Computed values

MACE-MPA-0 (machine-learned potential) gives GaInCd₃GeO₈ (space group Cm) (remark: doubtful: the cell and its end members may not have kept one structure) a mixing energy relative to Cd₃In₂GeO₈ and Cd₃Ga₂GeO₈ in the Cm structure of 20.62 meV/atom.

PBE+D3(BJ) predicts that a freestanding sheet of As₂Se₃ (space group P2₁/c) (layer count 1) has a cleaving energy of 0.43 J/m².